amorphous SiO2 with a surface OH density of 4.1 nm⁻², reaction (O)2Ta(NMe2)3* + H2O → (O)2Ta(NMe2)2(OH)* + HNMe2 (co-reactant's ligand exchange; following O-H* + Ta(NMe2)5 → O-Ta(NMe2)4* + HNMe2 and then O-H* + O-Ta(NMe2)4* → (O)2Ta(NMe2)3* + HNMe2; the grafted Ta is bonded to two O of the surface), 1.45 nm² cell
functional: r2SCAN+rVV10
remark: this method missed its lab check on barriers; a higher saddle may lie on the way; one patch of a glass that a learned potential made
reaction barrier with respect to the adsorbed initial state: 0.52 eV
E(TS) − E(separated reactants): -0.32 eV
activation barrier for the reverse reaction, starting from the adsorbed products: 1.13 eV
overall kinetic barrier (largest E_later − E_earlier over all pairs of states, counting desorption): 1.09 eV